First-principles data

Cu [Fm-3m], under a constant hydrostatic pressure of 8 GPa, in tension along [111], other stresses relaxed, stress and strain counted from the hydrostatic state by r2SCAN (remark: past the first instability in r2SCAN) -> min. phonon freq. (12.5% tensile strain, small-supercell q-points, excl. Γ acoustic modes, imaginary if < 0) 1.61 THz, min. phonon freq. (20% tensile strain, small-supercell q-points, excl. Γ acoustic modes, imaginary if < 0) -1.81 THz
clean Mo(110), C atom (in C2H6Al; bonded to 3 H and Al, and to Mo of the surface) of the adsorbed product of the step AlMe3 → AlMe2* + Me*, coverage 0.89 per nm² by PBEsol ΔSCF on r²SCAN+rVV10 geometries (remark: its lab check passed, but had no case like this; the product may have lower forms) -> C 1s BE (vs. E$_F$, one-point calibration to experiment) 283.55 eV